formula	system	functional	remark	result
hydrogen–titanium neutral-atom pair in isolation	lowest electronic state found, head-on collision, by centre-of-mass energy	scalar-relativistic PBE0	not checked against measurements	distance of closest approach at 1 eV 1.161 Å; distance of closest approach at 3 eV 1.064 Å; distance of closest approach at 10 eV 0.864 Å; distance of closest approach at 30 eV 0.647 Å; distance of closest approach at 100 eV 0.4377 Å; distance of closest approach at 300 eV 0.2784 Å
amorphous-phase InGaZnO4	O atom (bonded to 2 In and 1 Ga; to 2 In, 1 Ga and 1 Zn without the defect; 2.73 Å from the defect) at an O vacancy (charge +2; the missing O was bonded to 2 In, 1 Ga and 1 Zn; nearest metals In at 2.3 Å, Zn at 2.4 Å, In at 2.5 Å, Ga at 2.8 Å and Zn at 3.3 Å)	HSE06 on r²SCAN geometries	such values missed their lab check; a learned potential made the glass	¹⁷O quadrupole coupling C_Q (eQV_zz/h) 3.29 MHz
MgO (magnesium oxide)	niobium substituting for magnesium	DD-RSH-CAM	-	most positive stable charge 3 e; minimum stable charge q_min 0.00 e
methylated a-SiO2 (SiOCH model) with 2.8 Si-CH3 and 1.4 OH per nm²	reaction AlH3(NMe3) → AlH3* + NMe3 (AlH3(NMe3) = trihydrido(trimethylamine)aluminium), 1.45 nm² cell, gas at 10 Pa	transition-state theory on rev-vdW-DF2//r²SCAN+rVV10	this method missed its lab check on sticking probabilities; one patch of a glass that a learned potential made; the saddle may be that of another motion; the slab may have a lower form; with estimated vibrations	log10 of the rate constant from the adsorbed state in s⁻¹ at 250 °C 3.9
a free-standing (-101) film of 8 cation layers cut from monoclinic (P21/c) Hf0.5Zr0.5O2	Hf and Zr in alternate planes, with 3 × (O added as a peroxide) on each face per 35 Å² cell	one-shot HSE06 on r²SCAN+rVV10 orbitals and geometries	not checked against measurements; the k-mesh can miss a band edge	average ionization potential of the two surfaces 8.35 eV; χ (mean of both faces) 3.70 eV; computed band gap (counting any surface states) 4.7 eV
the reaction Si2* → 2 Si* on Mo(110)	-	r²SCAN+rVV10//rev-vdW-DF2	the same calculation in rev-vdW-DF2 missed its lab check; the saddle is mainly another motion than the bond's breaking	transition-state energy relative to the adsorbed reactant 0.83 eV
SiH2OC(CF3)(CHC(CF3)(O))(ads) → SiHOC(CF3)(CHC(CF3)(O))(ads) + H(ads) on Ir(111)	-	optB88-vdW//rev-vdW-DF2	the same calculation in rev-vdW-DF2 missed its lab check; a pose with a barely broken bond is lower; no saddle was found on the path	top of the proposed energy profile, referenced to the adsorbed reactant 0.00 eV
baddeleyite-type HfO2	complex formed by silicon substituting for hafnium and hydrogen at an interstitial site, charge +1, atom: Hf with 7 O at 2.02 to 2.47 Å, 3.1 Å from the defect	HSE06 ΔSCF on r²SCAN geometries	such values missed their lab check, which had only other elements; the frozen core may make Hf's shifts 10 to 20% too large	ΔBE(Hf 4f) vs. defect-free bulk 0.66 eV
Ru(0001) surface covered by a quarter monolayer of oxygen on hcp sites in a (2×2) pattern	reaction aniline → NHPh* + H* (by N-H scission, on the surface's metal atoms), 1.01 nm² cell	optB88-vdW//r²SCAN+rVV10	r2SCAN+rVV10 missed its lab check on barriers	activation barrier from the adsorbed state 1.49 eV; transition-state energy relative to the separated reactants -0.15 eV
the first intermediate in the aqueous cleavage of the Al-Sb bond of Al(OH)2(H2O)-SbH2 (a cluster model of AlSb) by HBr	3 further explicit waters, etchant at 1 mol/L, its parts already together, a path on which the metal first binds the new group; at this point: with the bond whole and a new group other than water on the metal	ωB97M-V/SMD//B3LYP-D4	-	Al–Sb(leaving group) Wiberg bond index 0.91; IAO net charge q(Al) of the central atom 1.01 e; IAO charge on the leaving Sb -0.02 e; Wiberg bond index (WBI) for the new Al-Br bond 0.83
S substituting for Si at the Σ11 (113)[1-10] symmetric tilt grain boundary in fluorite CoSi2	one solute atom per 0.94 nm²	PBEsol	not checked against measurements; the fracture surfaces are metastable	Rice-Wang change in work of separation per solute atom, solute left in its as-cleaved position (negative if embrittling) -1.35 eV
Al2O3 (amorphous, bare surface)	MoCl5 adsorbed on a full inhibitor layer of (dimethylamino)trimethylsilane (bound by SiMe3(NMe2) → SiC4H12N* + CH3*; 0.9 per nm²), 1.11 nm² cell	HSE06-D3(BJ)//r²SCAN+rVV10	not checked against measurements; includes a rearrangement of the surface; one patch of a glass that a learned potential made	adsorption energy for molecular (undissociated) adsorption, negative if favourable -1.64 eV